First-principles data

orthorhombic K2Rb3AuO2Te (space group Pmm2) by OFR2 => ΔE_f -1.09 eV/atom
trigonal Ca2TeCl2 (space group P-3m1) by HSE06 (remark: doubtful: it includes the strain energy of another functional's geometry) => ΔE_f -2.23 eV/atom
tetragonal Ta8W (space group I4/mmm) by HSE06 (remark: doubtful: it includes the strain energy of another functional's geometry) => ΔE_f -0.03 eV/atom
monoclinic MgHgPb2S2Se2 (space group P2/m) by r²SCAN => ΔE_f -0.69 eV/atom
rhombohedral KSrBr3 (space group R-3) by rVV10 (remark: doubtful: it includes the strain energy of another functional's geometry) => ΔE_f -2.23 eV/atom
tetragonal MnFe2PdNi2 (space group P4/mmm) by BEEF-vdW (remark: doubtful: it includes the strain energy of another functional's geometry) => ΔE_f -0.03 eV/atom
cubic Ti3Pt (space group Pm-3n) by HSE06 => ΔE_f -0.70 eV/atom
MgCo5Ga4 (space group P4/mmm) by PBEsol => ΔE_f -0.26 eV/atom
orthorhombic La2InGe (space group Amm2) by PET-OMat-S (machine-learned potential) => ΔE_f -0.67 eV/atom
W4ReMo3Sn4 (space group Amm2) by r2SCAN+rVV10 => ΔE_f 0.04 eV/atom
tetragonal AgF2 (space group I4/mcm) by LDA (remark: doubtful: it includes the strain energy of another functional's geometry) => ΔE_f -1.26 eV/atom; vs experimental value: AgF2 (Pbca): formation enthalpy = -354 kJ/mol, or -1.22 eV/atom (298.15 K)
trigonal Hf2Ti2SSe7 (space group P3m1) by rVV10 => ΔE_f -1.22 eV/atom
L12 Pt3Ag (space group Pm-3m) by r²SCAN => ΔE_f 0.00 eV/atom
TiVMoPt (space group F-43m) by MS0 (remark: doubtful: it includes the strain energy of another functional's geometry) => ΔE_f -0.55 eV/atom
Hf5Ti3Zn2 (space group Amm2) by PET-MAD-S 1.6 (machine-learned potential) => ΔE_f -0.05 eV/atom
tetragonal Mn10FeNiCo8 (space group I4/mmm) by r²SCAN (remark: doubtful) => ΔE_f -0.13 eV/atom